DFT results

With r2SCAN+D4, we obtain for CH3O2N [P-1] a net magnetization of 0.00 μB/atom.
With DFT-LDA, we obtain for SrHgPb intermetallic [P63mc] a crystal density of 9.75 g/cm³ and a density of states at the Fermi level of 0.14 per eV per atom.
Calculations on Ti3Rh4 intermetallic [R-3] with r²SCAN yield a crystal density of 9.03 g/cm³, an energy of cohesion of 5.93 eV atom⁻¹ and a density of states at the Fermi level of 0.713 per eV per atom.
Calculations on MoO6Te [R-3] with r2SCAN+rVV10 yield a net magnetization of 0.00 μB/atom.